Computed values

[harmonic transition-state theory on r²SCAN+rVV10//rev-vdW-DF2] conversion of surface-bound SiH(CH₃)₃ to surface-bound Si(CH₃)₃ and one H adatom on Ir(111) with acac preadsorbed at an areal density of 3.1 nm⁻², 1.61 nm² cell, acac: acetylacetonate (remark: the same calculation in rev-vdW-DF2 missed its lab check on clean surfaces' barriers; the layer has a lower arrangement that the search missed; the barrier may be too high, as the path starts above the reactants' lowest state; the layer rearranges into a higher form than its reference, and a lower one may exist; the search may have missed a lower arrangement of the layer; may be too fast, as any rise to the separated fragments isn't counted): lg(k_fwd/s⁻¹) at 200 °C = 1.5, lg(k_fwd/s⁻¹) at 300 °C = 2.9, lg(k_fwd/s⁻¹) at 400 °C = 3.9, log₁₀ of the reaction probability per gas-surface collision at 300 °C, without blocking by the layer = -9.9
[harmonic transition-state theory on r²SCAN+rVV10//rev-vdW-DF2] SiF* + H* → HF* + Si* on Rh(100) (remark: the same calculation in rev-vdW-DF2 missed its lab check on barriers): log10 of the forward rate constant in site⁻¹ s⁻¹ at 200 °C and unit coverages = -11.8, log10 of the forward rate constant in site⁻¹ s⁻¹ at 300 °C and unit coverages = -7.4, log10 of the forward rate constant in site⁻¹ s⁻¹ at 400 °C and unit coverages = -4.4, 300 °C reverse rate constant per site at unit coverages, log10(k/s⁻¹) = 9.4
[harmonic transition-state theory on r²SCAN+rVV10//rev-vdW-DF2] N₂O(ads) → N₂(ads) + O(ads) on Ru(0001) at a PhEt precoverage of 1.3 nm⁻², 1.59 nm² cell, PhEt: ethylbenzene (remark: the same calculation in rev-vdW-DF2 missed its lab check on clean surfaces' barriers): lg(k_fwd/s⁻¹) at 200 °C = 11.5, lg(k_fwd/s⁻¹) at 300 °C = 11.8, lg(k_fwd/s⁻¹) at 400 °C = 12.1, 300 °C reverse rate constant per site at unit coverages, log10(k/s⁻¹) = -13.2, log₁₀ of the reaction probability per gas-surface collision at 300 °C, without blocking by the layer = 0.0